Computed values

1. amorphous InGaZnO4 with an amorphous SiO2 overlayer (model #2), added Mg atom (bonded to 4 O at 1.93 to 2.02 Å; 4.1 Å into the amorphous InGaZnO4 from the interface) at Mg on Ga's site with added H (charge 0; 3.3 Å into the amorphous InGaZnO4 from the interface) in a stack: PBEsol ΔSCF on HSE06 geometries (remark: atoms' shifts narrowly missed their lab check; one small model of the interface) Mg 2p peak position (binding energy, amorphous InGaZnO4 VBM at zero, calibrated to one experimental peak) 47.84 eV